DFT results

ordered MoS₀.₇₅Se₀.₇₅Te₀.₅ (Pm) by PET-MAD-S 1.6+D3(BJ) (machine-learned potential) => B0 45 GPa
Sc2PtPdBi2 (R3m) by DFT-PBE => B0 92 GPa
rock-salt InAs (Fm-3m) by r²SCAN+SOC => B0 72 GPa [expt.: bulk modulus = 40.6 GPa (6-coordinate, high-pressure phase)]
bct Sn (I4/mmm), input symmetry Immm by DFT-PBEsol => B0 55 GPa [expt.: bulk modulus = 56.65 GPa (body-centered tetragonal, high-pressure phase, extrapolated to zero pressure, diamond anvil XRD)]